DFT results

Calculations on [RhCl(CO)2]2 + H2O thermal ALD of Rh on an Rh(211) substrate (doses: 10 Pa for 2 s then 100 Pa for 10 s, with 5 s purges) with a mean-field microkinetic model on RPBE//rev-vdW-DF2 (worse than guessing on published processes) (remark: this model missed its lab check; every site acts as a step edge in the model; the model has no sink for the precursor's carbon, so any that stays limits growth; no growth of Rh; that may be false, as this functional puts deposition too far uphill) yield a net Rh growth per cycle (100 °C) of 0.016 atoms/nm².